First-principles data

When an O atom (bonded to 2 In and 2 Zn; 2.72 Å from the defect) at interstitial H (charge -1; as H on metal; nearest metals Zn at 1.6 Å, Zn at 1.7 Å, Zn at 2.9 Å, Zn at 3.1 Å and In at 3.3 Å) in low-density a-InGaZnO4 model with ρ = 5.53 g·cm⁻³ is calculated with HSE06 on r²SCAN geometries (remark: such values missed their lab check; a learned potential made the glass; usually not the lowest form at this charge), the electric quadrupole coupling constant C_Q of the O-17 nucleus is -2.62 MHz.